DFT results

Compound  Symmetry  Functional  Result
Ca3In5Br12  P-62m  r2SCAN+rVV10  reflectance (450 nm) 17 %; reflectance (550 nm) 15 %; reflectance (633 nm) 14 %; reflectance (650 nm) 13 %
Mn3Fe3(PO4)4  P21  r2SCAN+U  nearest neighbours (P–O) 1.52 Å; nearest neighbours (Fe–O) 1.99 Å; nearest neighbours (Mn–O) 2.00 Å
(VO)2F4·3H2O  C2/c  r2SCAN+U+rVV10  mean Bader basin volume (V) 7.3 Å³; mean Bader basin volume (O) 16.2 Å³; mean Bader basin volume (H) 1.6 Å³; mean Bader basin volume (F) 12.9 Å³
PbCe2Cl2  P-3m1  r2SCAN+rVV10  net moment 0.0 μB/atom
ScZrCoZn  F-43m  r2SCAN meta-GGA  absorption of a small sphere in water (400 to 700 nm) 15 μm²/μm³; absorption of a small sphere in water (700 to 1350 nm) 6.5 μm²/μm³
CaPd2Si2  I4/mmm  r2SCAN meta-GGA  shear modulus 46.6 GPa; Young's modulus 123 GPa; Poisson ratio 0.32; density 5.91 g/cm³; hydrostatic bulk modulus 114 GPa; universal anisotropy index 0.26
C10H24GaN3  P-1  r2SCAN+rVV10  nearest neighbours (H–C) 1.09 Å; nearest neighbours (N–C) 1.44 Å; nearest neighbours (Ga–C) 1.99 Å
TeSO5  P-1  r2SCAN+rVV10 shifted to the HSE06 gap  refractive index at 589 nm (nearly perpendicular to the ac plane) 1.87; refractive index at 589 nm (at 27° from a) 1.90; refractive index at 589 nm (at 45° from c) 2.00